DFT results

[DFT-PBE] ordered GeSSe0.25Te0.75 (No. 160): calculated bandgap = 0.00 eV
[DFT-PBEsol] LaScNiO4 (lanthanum scandium nickel oxide) (No. 107), external pressure of 4 GPa: mean density of states in a window of roughly ±0.2 eV centred on E_F = 0.258 states/eV per atom, spin polarization around the Fermi energy = -60.29 %, maximum local spin moment = 0.281 Bohr magnetons
[DFT-PBEsol] LiFeS2 (C2/m), +3% biaxial strain in the (001) plane, other dimensions held (remark: doubtful): mean density of states in a window of roughly ±0.4 eV centred on E_F = 0.730 states/eV per atom, energy relative to the unstrained structure = 17.82 meV per atom
[SevenNet-l3i5 (machine-learned potential)] Cu6AlGe (copper aluminum germanide) (No. 25): ΔE_f = -0.11 eV atom⁻¹
[DFT-PBEsol] YScInN3 (yttrium scandium indium nitride) (No. 156), +0.8% (10-10) biaxial strain: energy relative to the unstrained structure = 1.737 meV per atom, mean in-plane normal stress in the tension-positive convention = 2.895 GPa
[WC] ordered Ta0.5Nb0.5C (No. 187): mean density of states in a window of roughly ±0.2 eV centred on E_F = 0.810 states/eV per atom, average electron speed at the Fermi level = 3.406 10⁵ m/s
[DFT-PBE] TiPtSi (titanium platinum silicide) (No. 216), uniaxial strain ∥ [001]: -1%: energy relative to the unstrained structure = 0.708 meV per atom, uniaxial stress (+ tensile, − compressive) = -1.274 GPa
[DFT-PBEsol] Sn3N4 (tritin tetranitride) (No. 220): ΔE_f = 0.23 eV atom⁻¹